BaSrZrSnO6 (F-43m); r2SCAN meta-GGA; largest electrons' part of the Pockels coefficient 0.02 pm/V; refractive index 2.029
monoclinic ordered Mg₀.₅Cd₀.₅Se (Cm), absolute temperature 300 K; r²SCAN+rVV10; lattice thermal conductivity 5.0 W/(m K); isotopically pure lattice thermal conductivity 5.1 W/(m K); lattice thermal conductivity in 100 nm grains 2.6 W/(m K); lattice thermal diffusivity 3.5 mm²/s; isochoric heat capacity 1.43 MJ/(m³ K); heat capacity weighted anharmonic linewidth percent of frequency 1.3
trigonal VNb₂Ba₃O₉ (P-3m1); r²SCAN+U; rms displacement at 298 K (Ba, c) 0.075 Å; rms displacement at 298 K (Ba, perpendicular to c) 0.075 Å; rms displacement at 298 K (Nb, c) 0.053 Å; rms displacement at 298 K (Nb, perpendicular to c) 0.054 Å; rms displacement at 298 K (V, c) 0.058 Å; rms displacement at 298 K (V, perpendicular to c) 0.057 Å
monoclinic BaMoO₆Se (P2₁/c); r2SCAN meta-GGA; rms displacement along one axis at 0 K (Ba) 0.041 Å; rms displacement along one axis at 0 K (Mo) 0.036 Å; rms displacement along one axis at 0 K (Se) 0.039 Å; rms displacement along one axis at 0 K (O) 0.064 Å
rhombohedral CaTiS₃O₁₂ (R3c), hole-type charge carriers; r²SCAN + SOC (remark: The holes are so heavy that they may hop rather than move in bands, which the calculation assumes); Seebeck coefficient at 600 K (doping 1e+18 per cm³) 800 μV/K; Seebeck coefficient at 600 K (doping 1e+19 per cm³) 601 μV/K; Seebeck coefficient at 600 K (doping 1e+20 per cm³) 403 μV/K; Seebeck coefficient at 600 K (doping 1e+21 per cm³) 200 μV/K
tetragonal Ga₂AuCuTe₄ (I-4); r²SCAN+rVV10 and r²SCAN; strongest infrared line 204 cm-1; strongest infrared line's intensity 417 km/mol; total infrared intensity 982 km/mol; highest polar longitudinal frequency 218 cm-1
monoclinic MgAg₂SrF₆ (P2₁/c), conduction electrons; HSE06 + SOC; Seebeck coefficient at 600 K (doping 1e+18 per cm³) -499 μV/K; Seebeck coefficient at 600 K (doping 1e+19 per cm³) -304 μV/K; Seebeck coefficient at 600 K (doping 1e+20 per cm³) -128 μV/K
monoclinic ThCu₂Ba₂S₅ (C2/m); HSE06 hybrid DFT; electronic permittivity 5.78; refractive index 2.40; birefringence 0.161; reflectance below the gap 0.170; electronic polarisability 35.2 Å³ per formula unit
rhombohedral ordered Mg₀.₅Zn₀.₅Te₀.₅Se₀.₅ (R3m); r²SCAN+rVV10 and r²SCAN; elastic constant (C11) 86.3 GPa; elastic constant (C12) 38.3 GPa; elastic constant (C13) 30.8 GPa; elastic constant (C33) 85.0 GPa; elastic constant (C44) 15.8 GPa; elastic constant (C14) -7.0 GPa
tetragonal IrBa₃O₆ (P4/mnc); r2SCAN meta-GGA (remark: has imaginary modes; without LO-TO splitting); highest zone-center phonon frequency 733 cm-1
rhombohedral AlAuS₂ (R-3m); r2SCAN meta-GGA; vibrational free energy (50 K) 44 meV/atom; vibrational free energy (100 K) 40 meV/atom; vibrational free energy (200 K) 24 meV/atom; vibrational free energy (298 K) -2 meV/atom; vibrational free energy (600 K) -120 meV/atom; vibrational free energy (1000 K) -336 meV/atom
cubic SnCr₄S₈ (F-43m); r2SCAN meta-GGA; mean on site force constant (Cr) 189 N/m; mean on site force constant (Sn) 208 N/m; mean on site force constant (S) 146 N/m
farringtonite tribasic magnesium phosphate, hole-type charge carriers; r²SCAN + SOC (remark: The holes are so heavy that they may hop rather than move in bands, which the calculation assumes); highest power factor over relaxation time (300 K) 14 ×10¹⁰ W/(m K² s); highest power factor over relaxation time (600 K) 17 ×10¹⁰ W/(m K² s); highest power factor over relaxation time (900 K) 16 ×10¹⁰ W/(m K² s)
orthorhombic Au₂BaP₄ (Fddd); HSE06 + SOC; undoped conductivity over relaxation time (a, 600 K) 0.017 ×10¹⁸ per Ω m s; undoped conductivity over relaxation time (a, 900 K) 0.34 ×10¹⁸ per Ω m s; undoped conductivity over relaxation time (b, 600 K) 0.013 ×10¹⁸ per Ω m s; undoped conductivity over relaxation time (b, 900 K) 0.25 ×10¹⁸ per Ω m s; undoped conductivity over relaxation time (c, 600 K) 0.0024 ×10¹⁸ per Ω m s; undoped conductivity over relaxation time (c, 900 K) 0.042 ×10¹⁸ per Ω m s
K3ScP2 (Ibam), at 300 K; r²SCAN+rVV10; lattice thermal conductivity within one 100 nm grain (a) 0.84 W/(m K); lattice thermal conductivity within one 100 nm grain (b) 0.97 W/(m K); lattice thermal conductivity within one 100 nm grain (c) 1.6 W/(m K)
Mn4Ta2O9 (P-3c1); r²SCAN+U; mean on site force constant (Mn) 134 N/m; mean on site force constant (Ta) 546 N/m; mean on site force constant (O) 202 N/m